DFT results

With r2SCAN, we obtain for Ta at the Σ3 (112) symmetric tilt boundary with a [1-10] tilt axis in fcc iridium (1.38 solute atoms per nm²) (remark: this method missed its lab check; the solute's site lies off the boundary plane) a segregation energy from its most stable site in bulk Ir (negative if bound) (most stable site) of 0.17 eV.